First-principles data

With r²SCAN, we obtain for ScCrCo2Sb2 in Pmn21 (remark: metallic, and in good metals electrons carry most of the heat) a bulk over shear modulus of 1.52, a longitudinal sound speed of 5.04 km/s, a transverse sound speed of 2.98 km/s, a mean sound speed of 3.30 km/s, a Debye temperature of 377 K and a minimum lattice thermal conductivity of 0.90 W/(m K). With r²SCAN, we obtain for AmAg5Ba2S6 in #12 an energy of formation of -1.2 eV/atom. With r²SCAN, we obtain for WNiRh in Imm2 a states at the Fermi level of 0.67 per eV per atom. With r²SCAN, we obtain for Ta3LuO9 in #11 a field gradient Vzz (Lu) of -8.40 ×10²¹ V/m², a field gradient's asymmetry (Lu) of 0.69, a quadrupole coupling size (Lu) of 709 MHz and a highest NQR line (Lu) of 144 MHz. With r²SCAN, we obtain for Hf2FePd9 in P4/mmm a states at Fermi level with spin-orbit coupling of 0.16 per eV per atom. Calculations on K3AlF6 in Fm-3m with r²SCAN yield a field gradient Vzz (Al) of 0.00 ×10²¹ V/m², a field gradient Vzz (F) of 4.78 ×10²¹ V/m² and a field gradient's asymmetry (F) of 0.00. Calculations on PdAgAu2 in Fm-3m with r²SCAN yield a states at the Fermi level of 0.27 per eV per atom. Calculations on o-MAX AlMo2ScC2 with r²SCAN yield an interband ε2 (0.5 eV) of 43, an interband ε2 (0.75 eV) of 41, an interband ε2 (1 eV) of 36, an interband ε2 (1.25 eV) of 30, an interband ε2 (1.5 eV) of 21 and an interband ε2 (2 eV) of 14. Calculations on BaCoTeO6 in C2 with r2SCAN+U yield an electron mass (normal to the bc plane) of 7.2 m_e. Calculations on CoMo4Nb5 in #123 with r²SCAN yield an energy of formation of -0.1 eV/atom. Calculations on Zn4RuNi5 in #123 with r²SCAN yield a volume of 12 Å³/atom. Measurements on Cs2TiCl6 (Fm-3m) find a formation enthalpy of -1797 kJ/mol. Calculations on Cs2TiCl6 (cesium titanium(IV) chloride) in #225 with r2SCAN+rVV10 yield an energy of formation of -2.2 eV/atom. With r2SCAN+rVV10, we obtain for AuRbI2Br2 in #14 a quadrupole coupling size (I) of 1380 MHz, a highest NQR line (I) of 413 MHz, a field gradient Vzz (Br) of 57.0 ×10²¹ V/m², a field gradient's asymmetry (Br) of 0.11, a quadrupole coupling size (Br) of 426 MHz and a highest NQR line (Br) of 213 MHz. With r²SCAN, we obtain for AuAg2 in #139 an interband ε2 (0.5 eV) of 18, an interband ε2 (0.75 eV) of 22, an interband ε2 (1 eV) of 9.3, an interband ε2 (1.25 eV) of 4.0, an interband ε2 (1.5 eV) of 2.1 and an interband ε2 (2 eV) of 0.88. With r²SCAN, we obtain for AgAlSi2O6 in C2/c an electron mass (at 12° from the normal to the ab plane) of 0.54 m_e, an electron mass (along b) of 0.66 m_e and an electron mass (at 12° from a) of 0.69 m_e. With r²SCAN, we obtain for Ir3Te4S2 in C2/m a permittivity at 633 nm (ε1) of 16 and a permittivity at 633 nm (ε2) of 15. Calculations on Sn2Mg2BaO7 in #139 with r²SCAN yield a quadrupole coupling size (Mg) of 3.87 MHz, a highest NQR line (Mg) of 1.16 MHz, a field gradient Vzz (Sn) of -4.17 ×10²¹ V/m² and a field gradient's asymmetry (Sn) of 0.00. Calculations on ordered Hf0.5Ti0.5Zn2 in #216 with r²SCAN yield a shear modulus of 77.8 GPa, a Young's modulus of 192 GPa, a Poisson ratio of 0.23, a density of 8.73 g/cm³, a hydrostatic bulk modulus of 120 GPa and a universal anisotropy index of 0.01. With r2SCAN+U shifted to the HSE06 gap, we obtain for Mn2CrV3P6O24 in #1 a refractive index at long wavelengths of 1.88, an electronic permittivity of 3.52, a refractive index at 589 nm of 1.79, a birefringence at long wavelengths of 0.056, a birefringence at 589 nm of 0.201 and an onset of direct absorption at 1 per μm of 1.79 eV. Calculations on RhTaTe4 in #31 with r2SCAN+rVV10 yield a mean Bader basin volume (Rh) of 17.1 Å³, a mean Bader basin volume (Ta) of 15.1 Å³ and a mean Bader basin volume (Te) of 31.8 Å³. Calculations on Ga3ZnV12 in #47 with r²SCAN yield a nearest neighbours (V–V) of 2.35 Å, a nearest neighbours (V–Ga) of 2.65 Å and a nearest neighbours (V–Zn) of 2.65 Å. With r2SCAN + SOC, we obtain for ordered SrTe0.5Se0.5 in #160 a valence spin splitting of 0.00 meV, a conduction spin splitting of 0.00 meV and a conduction spin splitting coefficient α of 0.07 eV Å. With r²SCAN, we obtain for Sn2Ti8Sb in #12 a mean Bader charge (Ti) of 0.56 e, a mean Bader charge (Sn) of -1.47 e and a mean Bader charge (Sb) of -1.52 e. With r2SCAN shifted to the HSE06 gap, we obtain for Tm5As2O10Cl in #12 a refractive index at 589 nm (at 3° from c) of 1.99, a refractive index at 589 nm (along b) of 2.07 and a refractive index at 589 nm (nearly perpendicular to the bc plane) of 2.08. With r²SCAN, we obtain for Sc3BBi in Cmmm a plasma frequency of 2.14 eV, a rms Fermi velocity of 2.77 ×10⁵ m/s, a resistivity times mean free path of 32.5 ×10⁻¹⁶ Ω m², a lowest plasma frequency of 1.94 eV, a highest plasma frequency of 2.43 eV and a resistivity times mean free path along best axis of 24.8 ×10⁻¹⁶ Ω m². With r²SCAN, we obtain for Ga9Au2La3 in #71 an interband ε2 (0.5 eV) of 76, an interband ε2 (0.75 eV) of 50, an interband ε2 (1 eV) of 37, an interband ε2 (1.25 eV) of 31, an interband ε2 (1.5 eV) of 30 and an interband ε2 (2 eV) of 28. Calculations on Li4Ta3NbO12 in R3 with r²SCAN yield a shear modulus of 85.7 GPa, a Young's modulus of 211 GPa, a Poisson ratio of 0.23, a density of 6.75 g/cm³, a hydrostatic bulk modulus of 128 GPa and a universal anisotropy index of 0.03. Calculations on CuV2P4O14 in #14 with HSE06 yield a sizes of the largest moments within atomic spheres (V) of 1.53 μB and a sizes of the largest moments within atomic spheres (Cu) of 0.76 μB. Calculations on Ga2BiSb in I-42d with r2SCAN+rVV10 yield a nearest neighbours (Ga–Sb) of 2.65 Å and a nearest neighbours (Ga–Bi) of 2.73 Å. With r2SCAN+rVV10, we obtain for C4H8AgNO4S2 in P21/c an energy above hull of 403 meV/atom, a cohesive energy of 4.03 eV/atom and a density of 2.53 g/cm³. With r²SCAN, we obtain for RhSrPF in #129 an absorption of a small sphere in water (400 to 700 nm) of 15 μm²/μm³ and an absorption of a small sphere in water (700 to 1350 nm) of 12 μm²/μm³. With r2SCAN+U, we obtain for UTlRbBr6 in #163 an energy above hull of 29 meV/atom and a density of 4.34 g/cm³.